DFT results

| compound | system | functional | remark | calculated mean energy of the lowest minority-spin As p level in the gap (above the valence band edge) [eV] | calculated bottom of the lowest minority-spin As p level in the gap (above the valence band edge) [eV] | calculated top of the lowest minority-spin As p level in the gap (above the valence band edge) [eV] | filling of the lowest minority-spin As p level in the gap [%] | share on As of the lowest minority-spin As p level in the gap [%] |
|---|---|---|---|---|---|---|---|---|
| substitutionally As-doped HfS2 (P-3m1, 1.04% of S sites, 3.1×10²⁰ cm⁻³) | bulk layered material, ordered neutral dopants, lattice constants fixed at pristine r2SCAN+rVV10 values, SOC neglected | r2SCAN on r2SCAN+rVV10 geometries | not checked against measurements; the valence band edge is ill-defined | 0.090 | 0.00 | 0.14 | 100 | 27 |